Computed values

Within PBEsol+SOC, Hf4N (Pm-3m) is found to have a N(E) within ~0.2 eV of E_F of 0.848 states/eV per atom.
Within DFT (LDA), CuCo₂Hf (P4/mmm) is found to have a lowest optical-branch frequency at the BZ center (negative for an imaginary mode) of 147.3 cm-1.
YLiSSe (R3m) was studied in DFT-PBEsol, where its C33 equals 71.71 GPa, its C44 equals 22.14 GPa, its ν_H equals 0.249, its polycrystalline longitudinal elastic wave velocity v_l equals 4.612 km/s, its v_t (polycrystal) equals 2.666 km/s and its θ_D from the mean sound velocity equals 320.0 K.
Within DFT-PBEsol, Pb₃Si (Pmma) is found to have an E_form of 0.4 eV atom⁻¹.
Within PET-OMAD-S (machine-learned potential), MoTi₃N₄ (P6̄m2) (remark: without LO-TO splitting) is found to have a highest Γ-point phonon frequency of 613 cm-1.
Ga2AlP3 (I-4m2) (+0.75% biaxial strain in the (001) plane) was studied in DFT-HSE06, where its computed lowest direct band-gap energy E_dir equals 2.427 eV.
Lu₂LiO₃H (Immm) was studied in DFT-HSE06, where its V/N equals 10 Å³ per atom.
Within DFT-PBEsol, Nb₃HfS₆ (R3̄) is found to have a θ_D from the mean sound velocity of 354.4 K.
Al₃La (Pm3̄m) was studied in DFT-PBEsol, where its λ_e-ph equals 0.430 and its electron mean free path λ (300 K) equals 9.182 nm.
PbIn₂CaBr₆ (R3) (-1.5% uniaxial strain along [0001]) was studied in DFT-PBEsol, where its lowest optical-branch frequency at the BZ center (negative for an imaginary mode) equals 34.58 cm-1, its orientationally averaged electronic relative permittivity ε_r,∞ equals 4.495, its polarization-averaged long-wavelength refractive index equals 2.120 and its n_e − n_o equals -0.060.
Within DFT-PBEsol, InVO4 (Cmcm) is found to have a θ_D from the mean sound velocity of 416.3 K.
Within HSEsol+SOC, Pb₂Y (Cmcm) (+1.5% biaxial strain in the (100) plane, other dimensions held) is found to have a computed band gap of 0.0 eV.
Within DFT-HSE06, Al₃ZrHf₂ (Cmmm) (on the lattice of Hf2ZrIn3) (remark: without LO-TO splitting) is found to have a highest Γ-point phonon frequency of 241 cm-1.
Within DFT-HSE06, InKCl₃ (R3) (-1% biaxial strain in the (0001) plane) is found to have a computed lowest direct band-gap energy E_dir of 3.362 eV.
ordered Sn₀.₁₂₅Ge₀.₁₂₅Si₀.₇₅ (Pm) was studied in LC-ωPBE, where its computed lowest direct band-gap energy E_dir equals 4.888 eV.
Pt₂PdSrO₆ (Cmmm) was studied in SevenNet-0 (machine-learned potential), where its lowest optical-branch frequency at the BZ center (negative for an imaginary mode) equals 79.86 cm-1.